DFT results

Q: What does DFT (r2SCAN) give for OsNi2W (Pmmn)?
A: The net spin moment is 0.00 μB/atom.

Q: What does DFT (r2SCAN) give for ZnYSi (P63/mmc)?
A: The net spin moment is 0.00 μB/atom.

Q: What does DFT-PBE give for SnCuSc (R3m)?
A: The net spin moment is 0.00 μB/atom.

Task: estimate the DFT (r2SCAN) result for Co3W4 (P6/mmm).
Answer: net spin moment 0.00 μB/atom